[DFT-r2SCAN] rhombohedral InNa2RbF6 (#146): ΔE(VB1–VB2) = 0.00 eV
[DFT-r2SCAN] monoclinic CuLi5Te3 (#15): d_NN(Cu–Te) = 2.69 angstrom, d_NN(Li–Te) = 2.74 angstrom